TiNb in Pm-3m by r2SCAN => max. atomic moment 0.92 μ_B, net magnetization 0.00 T, abs((N_↑ − N_↓)/(N_↑ + N_↓)) at E$_{F}$ 0.0 %, energy of the lowest non-ferromagnetic order relative to the ferromagnetic state -38 meV per magnetic atom